Calculated properties

Compound; Case; Theory; Remark; Result
reaction intermediate of Nb(CH3)3F2 + Al(CH3)3 → Nb(CH3)4F + Al(CH3)2F (ligand exchange, gas phase); on the singlet surface, new bonds made with the old ones still present; r²SCAN-D4//ωB97X-D3(BJ); not checked against measurements; enthalpy relative to the separated reactants at 298 K -49.9 kJ/mol
the gas-phase silylation Hf(N(CH3)2)4 + SiH2Cl2 → Hf(N(CH3)2)3(SiHCl2) + HN(CH3)2; -; ωB97M-V//ωB97X-D3(BJ); "not checked against measurements; part of the path wasn't followed, so the barrier may be higher"; H(TS) − ΣH(isolated starting reactants) at 298 K for step 2 of 2 on the singlet path 27.9 kJ/mol
monoclinic ZrO2(-111) hydroxylated to 4.5 bridged OH groups/nm²; C atom (bonded to 2 O and C) of intact adsorbed tBuCOOH, 0.75 nm⁻² coverage; PBEsol ΔSCF on r²SCAN+rVV10 geometries; "not checked against measurements; at best metastable, as a reacted form is lower; less sure, as electrons probably drifted into a level that the hole pulls down"; core-level C 1s binding-energy shift (relative to C bonded to 2 O and C in gaseous tBuCOOH) -0.93 eV
ionization equilibrium [Bi(C6H4O2)(H2O)3]⁺ ⇌ H⁺ + [Bi(C6H4O2)(OH)(H2O)2] in aqueous media; ligand, in any protonation state: catecholate; r²SCAN-D4/SMD//B3LYP-D4 with no outer waters and a literature proton hydration energy; "the same calculation in ωB97M-V/SMD missed its lab check; the method's mean absolute error on like measurements is 4.0 log units"; ionisation constant pKa at 25 °C 2.2
adsorbate-free Rh(111); "band of the C-H stretch of CH2 bonded to C and two Rh (mixed with the C-H stretch of CH3 bonded to C; the higher in wavenumber of 2 such; one mode per cell) at the reacting site before the step Et* + H* → C2H6 (earlier: C2H6 dissociates at a bond to H), lateral cell size 1.0 nm²"; PBEsol; not checked against measurements; I_IR per cell (E ⊥ surface) 2.4 km/mol
amorphous mixed oxide of indium, gallium and zinc in the atomic proportions 1:1:4; "In atom (neighbours O at 2.06, 2.08 and 2.08 Å; nearest metal In at 3.27 Å; 2.82 Å from the defect) with the most spin in its sphere at an O vacancy holding one H (charge 0; as H on metal; the missing O was bonded to 1 Ga and 2 Zn; nearest metals Ga at 1.9 Å, Zn at 2.0 Å, Zn at 2.3 Å, In at 2.8 Å and Zn at 3.5 Å)"; LAK on r²SCAN geometries; "a learned potential made the glass; it may ionize in a larger cell; this form is never the stable one in HSE06"; "s-like net spin within the atom's PAW radius 0.158 electrons; p contribution to the atom's net spin in its projector augmented-wave (PAW) sphere 0.088 electrons; d contribution to the atomic spin moment inside the PAW sphere -0.002 electrons"
sapphire (aluminium oxide); N_O–Zn_Al pair, charge 0, spin 1, about C1 symmetry, nucleus: O with 3 Al at 1.83 to 1.93 Å and 1 Zn at 2.14 Å, 2.68 Å from the atom with the most spin; r²SCAN on HSE06 geometries; in a test radical the isotropic part was over 25% off the all-electron value; "¹⁷O isotropic hyperfine coupling constant -10.5 MHz; electron–nuclear dipolar coupling constant T for ¹⁷O (A∥ = A_iso + 2T) -6.83 MHz"
amorphous In-Ga-Zn oxide (In:Ga:Zn = 2:3:1); "O atom (bonded to 3 In and 1 Zn; 2.81 Å from the defect) at an O vacancy (charge +2; the missing O was bonded to 2 In, 1 Ga and 1 Zn; nearest metals In at 2.1 Å, Ga at 2.2 Å, In at 2.3 Å, Zn at 2.6 Å and In at 3.2 Å)"; HSE06 on r²SCAN geometries; "such values missed their lab check; a learned potential made the glass"; electric quadrupole coupling constant C_Q of the O-17 nucleus 3.96 MHz